- reaction Rh(acac)(cod)* → Rh(CH3C(O)CHC(CH2)O)(cod)* + H* on Rh(211) precovered with 7.9 O per nm², 1.78 nm² cell, acac: acetylacetonate, cod: 1,5-cyclooctadiene: RPBE//rev-vdW-DF2 energy of the transition state relative to the gas-phase reactant 2.08 eV
- the reaction Al(C2H5)3* → Al(C2H5)2* + C2H5* on Al/Rh-terminated RhAl(110) precovered with 3.0 PF3 per nm², 1.01 nm² cell: rev-vdW-DF2 (remark: this method missed its lab check on clean surfaces' barriers; the layer rearranges into a higher form than its reference, and a lower one may exist) energy of the transition state relative to the gas-phase reactant -0.77 eV, energy of the transition state less that on the clean surface, both relative to the gas 0.73 eV
- surface step Si2H6* → SiH3SiH2* + H* on the Ni termination of δ-Ni2Si(100) (cell axes b < a < c) covered beforehand with 5.7 CO per nm², simulation cell of 1.05 nm² in the surface plane: RPBE//rev-vdW-DF2 energy of the transition state relative to the gas-phase reactant 0.07 eV, energy of the transition state less that on the clean surface, both relative to the gas 2.09 eV
- Al(acac)(CH3)2* → Al(acac)(CH3)* + CH3* on Ni(111), acac: acetylacetonate: RPBE//rev-vdW-DF2 (remark: DFT didn't follow the whole path) energy of the transition state relative to the gas-phase reactant 1.46 eV
- H abstraction from H2O2* forming OOH* and H* on Ir(111) functionalized with 3.1 acac per nm², 1.61 nm² cell, acac: acetylacetonate: RPBE//rev-vdW-DF2 (remark: the layer has a lower arrangement that the search missed; the search may have missed a lower arrangement of the layer; any barrier to entering the layer is left out) energy of the transition state relative to the gas-phase reactant 1.17 eV
- reaction SiH2I2* → SiH2I* + I* on Si-terminated PtSi(011) (axes b < a < c) precovered with 4.4 PF3 per nm², simulation cell of 1.58 nm² in the surface plane: optB88-vdW//rev-vdW-DF2 (remark: the same calculation in rev-vdW-DF2 missed its lab check on clean surfaces' barriers; the layer has a lower arrangement that the search missed; the surface itself rearranges; the layer rearranges into a higher form than its reference, and a lower one may exist; the search may have missed a lower arrangement of the layer; any barrier to entering the layer is left out) energy of the transition state relative to the gas-phase reactant -0.10 eV
- AlH(CH3)2* → Al(CH3)2* + H* on the Al-terminated Al3Ta(110) surface with 8.6 CH3/nm² preadsorbed, simulation cell of 1.4 nm² in the surface plane: optB88-vdW//rev-vdW-DF2 (remark: the same calculation in rev-vdW-DF2 missed its lab check on clean surfaces' barriers; the layer has a lower arrangement that the search missed; the layer rearranges into a higher form than its reference, and a lower one may exist) energy of the transition state relative to the gas-phase reactant 1.04 eV
- the reaction Si3H8* → SiH3SiH2* + SiH3* on Si-terminated IrSi(011) (axes b < a < c) precovered with 5.1 F per nm², 1.57 nm² cell: RPBE//rev-vdW-DF2 (remark: the surface itself rearranges; any barrier to entering the layer is left out; only an estimate, as no saddle converged; further bonds break past the saddle) energy of the transition state relative to the gas-phase reactant 0.84 eV
- H2(ads) → 2 H(ads) on Al-terminated Al3Ti(110), I precoverage 8.6 nm⁻², simulation cell of 1.4 nm² in the surface plane: optB88-vdW//rev-vdW-DF2 (remark: the same calculation in rev-vdW-DF2 missed its lab check on clean surfaces' barriers; the layer has a lower arrangement that the search missed; the surface itself rearranges; counts from the reactant's rearranged layer; the top may be too high, as its layer is in a higher form than the reactant's; the search may have missed a lower arrangement of the layer; may include a further rebuilding of the surface; a lower path may have been missed; DFT didn't follow the whole path) energy of the transition state relative to the gas-phase reactant 1.32 eV
- the reaction Al(CH3)2Cl* → Al(CH3)Cl* + CH3* on Al-terminated γ-TiAl(110) precovered with 8.8 CH3 per nm², 1.37 nm² cell: optB88-vdW//rev-vdW-DF2 (remark: the same calculation in rev-vdW-DF2 missed its lab check on clean surfaces' barriers; the layer has a lower arrangement that the search missed; the barrier may be too high, as the path starts above the reactants' lowest state; the saddle has no imaginary mode on a rigid slab; the surface itself rearranges; counts from the reactant's rearranged layer; the top may be too high, as its layer is in a higher form than the reactant's; the search may have missed a lower arrangement of the layer; may include a further rebuilding of the surface; the layer is metastable; any barrier to entering the layer is left out; DFT didn't follow the whole path) energy of the transition state relative to the gas-phase reactant 0.18 eV
- the reaction Ru(C6H6)(tmm)* → Ru(CH2C(CH)CH2)(C6H6)* + H* on Ru(0001) precovered with 10.1 O per nm², 1.59 nm² cell, tmm: trimethylenemethane: r2SCAN+rVV10//rev-vdW-DF2 (remark: the same calculation in rev-vdW-DF2 missed its lab check on clean surfaces' barriers; any barrier to entering the layer is left out) energy of the transition state relative to the gas-phase reactant -0.24 eV
- reaction H2* → 2 H* on Si-terminated TaSi2(10-12) precovered with 15.7 H per nm², simulation cell of 1.53 nm² in the surface plane: r2SCAN+rVV10//rev-vdW-DF2 (remark: the same calculation in rev-vdW-DF2 missed its lab check on clean surfaces' barriers; the layer has a lower arrangement that the search missed; the surface itself rearranges; counts from the reactant's rearranged layer; the search may have missed a lower arrangement of the layer; DFT didn't follow the whole path) energy of the transition state relative to the gas-phase reactant 0.90 eV
- the reaction (CH3)3CNH2* → CH3C(CH2)(CH3)NH2* + H* on Mo(110) precovered with 5.3 I per nm², 1.12 nm² cell: r2SCAN+rVV10//rev-vdW-DF2 (remark: the same calculation in rev-vdW-DF2 missed its lab check on clean surfaces' barriers; any barrier to entering the layer is left out) energy of the transition state relative to the gas-phase reactant 0.06 eV
- F loss from MoF5* to give MoF4* and F* on the Si-terminated (110) facet of Mo3Si already carrying 17.7 Mo adatoms per nm², simulation cell of 1.35 nm² in the surface plane: rev-vdW-DF2 (remark: this method missed its lab check on clean surfaces' barriers; further bonds break past the saddle) energy of the transition state relative to the gas-phase reactant -5.76 eV
- reaction Al(CH3)2Cl* → Al(CH3)Cl* + CH3* on Al-terminated RuAl(100) precovered with 2.5 acac per nm², 1.61 nm² cell, acac: acetylacetonate: optB88-vdW//rev-vdW-DF2 (remark: the same calculation in rev-vdW-DF2 missed its lab check on clean surfaces' barriers; the saddle has no imaginary mode on a rigid slab; any barrier to entering the layer is left out) energy of the transition state relative to the gas-phase reactant -0.94 eV
- the reaction WF6* → WF5* + F* on Si-terminated tetragonal WSi2(112) precovered with 6.4 Cl per nm², 1.24 nm² cell: optB88-vdW//rev-vdW-DF2 (remark: the same calculation in rev-vdW-DF2 missed its lab check on clean surfaces' barriers; the layer has a lower arrangement that the search missed; the surface itself rearranges; may include a further rebuilding of the surface) energy of the transition state relative to the gas-phase reactant 0.12 eV
- RhCl(CO)2* → Rh(CO)2* + Cl* elementary reaction on Si-terminated MnP-type RhSi ((011) facet, axes b < a < c) with an Rh precoverage of 20.2 per nm², simulation cell of 1.58 nm² in the surface plane: RPBE//rev-vdW-DF2 (remark: the surface itself rearranges) energy of the transition state relative to the gas-phase reactant -2.96 eV
- Nb(CH3)3Cl2* → Nb(CH3)3Cl* + Cl* on the Si-terminated NbSi2(10-12) surface with 3.3 N(CH3)2/nm² preadsorbed, simulation cell of 1.53 nm² in the surface plane: r2SCAN+rVV10//rev-vdW-DF2 (remark: the same calculation in rev-vdW-DF2 missed its lab check on clean surfaces' barriers; the surface itself rearranges; the search may have missed a lower arrangement of the layer) energy of the transition state relative to the gas-phase reactant -0.64 eV, energy of the transition state less that on the clean surface, both relative to the gas 0.77 eV
- reaction Ti(CH3CH(CH3)O)4* → Ti(CH3CH(CH3)O)3(CH3C(CH3)O)* + H* on Si-terminated C54-TiSi2(111) precovered with 7.7 CH3 per nm², simulation cell of 1.82 nm² in the surface plane: RPBE//rev-vdW-DF2 (remark: the surface itself rearranges; a lower path may have been missed) energy of the transition state relative to the gas-phase reactant 3.02 eV
- reaction Co(EtCp)2* → Co(cyclo[C(CHCH3)CHCHCHCH])(EtCp)* + H* on Si-terminated CoSi2(111) precovered with 8.1 H per nm², simulation cell of 1.49 nm² in the surface plane: RPBE//rev-vdW-DF2 (remark: the layer has a lower arrangement that the search missed; any barrier to entering the layer is left out) energy of the transition state relative to the gas-phase reactant 1.34 eV
- formation of Al(CH3)2* and Cl* from Al(CH3)2Cl* on the Al/Ir-terminated IrAl(110) slab at an initial coverage of 15.6 Ir* per nm², simulation cell of 1.02 nm² in the surface plane: rev-vdW-DF2 (remark: this method missed its lab check on clean surfaces' barriers; the barrier may be far too high, as the path may not begin at the reactant's lowest pose) energy of the transition state relative to the gas-phase reactant -2.05 eV
- reaction Ni(CH2CHCH2)(Cp)* → Ni(Cp)* + CH2CHCH2* on Ni/Si-terminated NiSi(111) precovered with 2.6 N(CH3)2 per nm², simulation cell of 1.16 nm² in the surface plane: RPBE//rev-vdW-DF2 (remark: the barrier may be too high, as the path starts above the reactants' lowest state; the layer rearranges into a higher form than its reference, and a lower one may exist; any barrier to entering the layer is left out) energy of the transition state relative to the gas-phase reactant 1.83 eV
- decomposition of CoH(PF3)4* to Co(PF3)4* + H* over Co/Si-terminated CoSi(100) in the presence of preadsorbed atomic chlorine (6.4 atoms/nm²), simulation cell of 1.56 nm² in the surface plane: RPBE//rev-vdW-DF2 energy of the transition state relative to the gas-phase reactant 2.52 eV
- reaction SiH3CH3* → CH3* + SiH3* on Si-terminated tetragonal MoSi2(112) precovered with 16.9 Si per nm², simulation cell of 1.24 nm² in the surface plane: rev-vdW-DF2 (remark: this method missed its lab check on clean surfaces' barriers; the layer has a lower arrangement that the search missed; the surface itself rearranges; counts from the reactant's rearranged layer; the top may be too high, as its layer is in a higher form than the reactant's) energy of the transition state relative to the gas-phase reactant 1.09 eV